DFT results

rSCAN predicts that Pt5NiSi3 (space group Amm2) (remark: doubtful: it includes the strain energy of another functional's geometry) has an E$_{form}$ of -0.61 eV/atom.